Simulation summary

r²SCAN with HSE06 band edges gives a Sm-for-Ca substitution (SmCa) in Al14Ca11O32 (C2) (4c site (0.13, 0.36, 0.39), most favorable growth conditions for this defect) a defect formation energy at mid-gap of -1.24 eV. r²SCAN with HSE06 band edges predicts that interstitial Ti (Ti_{i}) in O24Ti7Zr5 (Pc) (growth conditions most conducive to defect formation) (remark: further charges may be stable) has a defect formation energy at mid-gap of -3.38 eV. r²SCAN+rVV10 with HSE06 band edges gives a Li-for-Be substitution (LiBe) in BeCd3Te4 (I-42m) (growth conditions most conducive to defect formation) a defect formation energy at mid-gap of 0.03 eV. r²SCAN+rVV10 with HSE06 band edges predicts that a Mg-for-Li substitution (MgLi) in Cl6LiNb (R-3) (growth conditions most conducive to defect formation) (remark: further charges may be stable; The perfect crystal gains by a distortion that a defect or a carrier set off in another calculation, so it is probably unstable at 0 K, and these numbers are for the undistorted form) has a defect formation energy at mid-gap of -0.71 eV.